Simulation summary

Calculations on a surface Ti atom (bonded to 5 O, and to N of the adsorbate; 1.2 Å below the adsorbate-free surface's top heavy atom; one of 2 alike) beside the adsorbed product of the step N2H4 → NHNH2* + H* (N2H4 dissociates at a bond to H) on pristine (110) facet of rutile-type TiO₂ (surface coverage 0.87 nm⁻²) with r2SCAN ΔSCF on r2SCAN+rVV10 geometries (remark: the product may have lower forms; less sure for a transition metal in a compound) yield a Ti 2p3/2 binding energy shift relative to the substrate peak of -0.13 eV, an initial-state component of the Ti 2p3/2 binding energy shift with respect to the substrate line of -0.15 eV and a core-hole screening contribution to the Ti 2p3/2 BE shift relative to the substrate signal of 0.02 eV.